DFT results

According to BEEF-vdW, a neutral O interstitial in MgSc2MoO6 [R3] (40-atom cell, from the pure elements) (remark: doubtful: it includes the strain energy of another functional's geometry) has a formation energy of -0.85 eV.
At the r²SCAN+D3(BJ)-ATM level, the neutral point defect Te_i in dicopper telluride [C2/m] (supercell size: 24 atoms, chemical potential limit: Cu-rich) (remark: doubtful: it includes the strain energy of another functional's geometry) shows a formation energy of 2.27 eV.
At the MACE-MPA-0 (machine-learned potential) level, a neutral B interstitial in Ag5Al3 [P-4m2] (32-atom cell, Ag-rich) shows a formation energy of 2.32 eV.
According to PET-MAD-S 1.6 (machine-learned potential), the neutral point defect Va_Ag in Ag2Pd5Te [I4mm] (pure-element reservoirs, 32-atom supercell) has a formation energy of 1.00 eV.
At the SCAN+rVV10 level, the neutral point defect Ta_Na (4-fold site) in sodium metatantalate [Cmcm] (pure-element reservoirs, 40-atom supercell) (remark: doubtful: it includes the strain energy of another functional's geometry) shows a formation energy of 4.84 eV.
According to SevenNet-l3i5+D3(BJ) (machine-learned potential), the neutral point defect Pt_Mg in MgO8Pt3 [R-3m] (pure-element reservoirs, 48-atom supercell) has a formation energy of 3.49 eV.
At the DFT-PBEsol level, the neutral point defect Va_Si (site 11 of 11) in GeSi11Sn2 [Cm] (pure-element reservoirs, 42-atom supercell) (remark: doubtful) shows a formation energy of 2.92 eV.
According to DFT (r2SCAN), the neutral point defect Va_Ga (5-fold site) in Ga3Sr3Zn8 [P-1] (pure-element reservoirs, 28-atom supercell) has a formation energy of 1.14 eV.
According to PET-OMat-S+D3(BJ) (machine-learned potential), the neutral point defect Va_Hg in ordered Mg0.75Hg0.25S [Cmmm] (pure-element reservoirs, 32-atom supercell) has a formation energy of 1.73 eV.
According to DFT (r2SCAN), the neutral point defect Va_Ti (site 3 of 3) in In6Ti5 [Immm] (supercell size: 33 atoms, chemical potential limit: Ti-rich) has a formation energy of 1.50 eV.
At the hybrid DFT (HSE06) level, the neutral point defect Va_Ca in Ag4Ca2Ga3Zn [P-4m2] (pure-element reservoirs, 30-atom supercell) (remark: doubtful: it includes the strain energy of another functional's geometry) shows a formation energy of 2.94 eV.
At the DFT (r2SCAN) level, the neutral point defect Va_In (next to 4 P) in ordered InP0.75As0.125Sb0.125 [Amm2] (pure-element reservoirs, 32-atom supercell) shows a formation energy of 4.66 eV.
At the r²SCAN+D3(BJ)-ATM level, the neutral point defect Ga_i in ordered In0.75Ga0.25Te0.25Se0.75 [Pmn21] (pure-element reservoirs, 32-atom supercell) (remark: doubtful: it includes the strain energy of another functional's geometry) shows a formation energy of 1.39 eV.
At the SevenNet-0 (machine-learned potential) level, the neutral point defect Va_P (site 2 of 4) in ordered Ga0.5Al0.5BP2 [Pm] (pure-element reservoirs, 64-atom supercell) shows a formation energy of 2.86 eV.
According to r²SCAN-L, a neutral Zr vacancy (13-fold site) in Sc3ZrO [Cm] (30-atom cell, from the pure elements) (remark: doubtful: it includes the strain energy of another functional's geometry) has a formation energy of 2.04 eV.
According to SevenNet-0 (machine-learned potential), a neutral As vacancy in CoPd5As [P4/mmm] (28-atom cell, from the pure elements) has a formation energy of 1.81 eV.
According to hybrid DFT (HSE06), the neutral point defect Va_Hf (site 1 of 3) in Hf5In3 [Cmmm] (supercell size: 32 atoms, chemical potential limit: In-rich) (remark: doubtful: it includes the strain energy of another functional's geometry) has a formation energy of 1.59 eV.
At the hybrid DFT (HSE06) level, the neutral point defect In_Sb (4-fold site) in Ag2Au5In6Sb2 [P1] (pure-element reservoirs, 30-atom supercell) (remark: doubtful: it includes the strain energy of another functional's geometry) shows a formation energy of -0.45 eV.
At the DFT (r2SCAN) level, a neutral Y vacancy (4-fold site) in Y4Ag [I4/mmm] (25-atom cell, Ag-rich) shows a formation energy of 1.61 eV.
At the hybrid DFT (HSE06) level, the neutral point defect In_i in AlGa3In3Sb7 [P1] (pure-element reservoirs, 28-atom supercell) (remark: doubtful) shows a formation energy of 2.10 eV.
At the MACE-MPA-0+D3(BJ) (machine-learned potential) level, the neutral point defect Va_Zn (next to 1 S, 1 Se and 2 Te) in ordered ZnS0.125Se0.125Te0.75 [Pmm2] (pure-element reservoirs, 32-atom supercell) shows a formation energy of 1.76 eV.
According to r²SCAN+D3(BJ)-ATM, a neutral O vacancy (5-fold site) in CaZnO2 [Pnma] (32-atom cell, from the pure elements) (remark: doubtful: it includes the strain energy of another functional's geometry) has a formation energy of 4.65 eV.
At the DFT-PBEsol level, the neutral point defect Va_Ge (site 3 of 3) in AsGe3La2Pd4 [P4mm] (pure-element reservoirs, 30-atom supercell) shows a formation energy of 2.22 eV.
According to hybrid DFT (HSE06), the neutral point defect Va_Ag in Ag2Se8Sn3 [C2/m] (pure-element reservoirs, 26-atom supercell) (remark: doubtful: it includes the strain energy of another functional's geometry) has a formation energy of 1.22 eV.
At the PET-OMAD-S (machine-learned potential) level, the neutral point defect Va_Au (4-fold site) in AlAu4P10 [R3m] (pure-element reservoirs, 30-atom supercell) shows a formation energy of 1.11 eV.
According to r²SCAN+SOC, the neutral point defect Xe_i in S3Sr2Y [P-3m1] (pure-element reservoirs, 24-atom supercell) (remark: doubtful: it includes the strain energy of another functional's geometry) has a formation energy of 7.99 eV.
According to DFT (r2SCAN), the neutral point defect Va_In in Al2InNP2 [Imm2] (pure-element reservoirs, 30-atom supercell) has a formation energy of 4.62 eV.
According to DFT (LDA), the neutral point defect Va_Sn (site 2 of 3) in C3Ge8Sn3 [Cm] (pure-element reservoirs, 42-atom supercell) (remark: doubtful: it includes the strain energy of another functional's geometry) has a formation energy of 1.91 eV.
According to hybrid DFT (HSE06), a neutral Pd-on-Bi antisite in TaPd6Bi [P4/mmm] (32-atom cell, from the pure elements) (remark: doubtful: it includes the strain energy of another functional's geometry) has a formation energy of -0.15 eV.
According to r²SCAN+SOC, the neutral point defect Va_Rh in CRhV2 [P63/mmc] (pure-element reservoirs, 32-atom supercell) (remark: doubtful: it includes the strain energy of another functional's geometry) has a formation energy of 2.87 eV.
According to r²SCAN+SOC, the neutral point defect Sn_Al (4-fold site) in Al2BaSn2 [P4/nmm] (pure-element reservoirs, 30-atom supercell) (remark: doubtful: it includes the strain energy of another functional's geometry) has a formation energy of 0.07 eV.
According to DFT-PBEsol, the neutral point defect P_As in Al4AsN2P [R3m] (pure-element reservoirs, 32-atom supercell) has a formation energy of -0.61 eV.